First-principles data

ScNb [P-6m2, No. 187], (11-20)-oriented surface, 9.2 Å thick film
functional: GGA-PBEsol
density of states within about 0.2 eV of the Fermi level: 1.345 states/eV per atom

MgCd, slab cut parallel to the (110) plane, about 8 Å thick, with scandium in place of the outermost cadmium
functional: GGA-PBEsol
density of states within about 0.2 eV of the Fermi level: 0.751 states/eV per atom

IrCuAl4 [I422], (100) surface, 6.0 Å film
functional: GGA-PBEsol
remark: doubtful
density of states within about 0.2 eV of the Fermi level: 0.354 states/eV per atom

CoPdNi [P3m1]
functional: RPBE
density of states within about 0.2 eV of the Fermi level: 1.188 states/eV per atom
mean Fermi velocity: 3.059 10⁵ m/s
spin polarisation near the Fermi level: -72.72 %
largest spin moment on one atom: 1.849 μB